PBEsol+D3(BJ) run on Si3N4 in P63/m, at 20 GPa, started as P63/m finished: enthalpy relative to the I-43d structure = 35.40 meV/atom